First-principles data

PBEsol+D3 gives Cu2GeSe4Sr (space group I-42m, tetragonal) (lattice parameters set to SrCu2GeS4 values) (remark: doubtful: the gap is so narrow that the bands may be crossed or inverted) a calculated E_gap of 0.14 eV.